Compound; System; Method; Remark; ⟨d(Mg–C)⟩ over 4 C neighbors of the defect Mg [angstrom]; net μ_spin [μB]
4H-silicon carbide; complex of Sc at the Si position and Mg at the Si position, polytype 4H, total charge Q = -1, local symmetry Cs; DFT (r2SCAN); the ground state's spin is unsure; 2.076; 2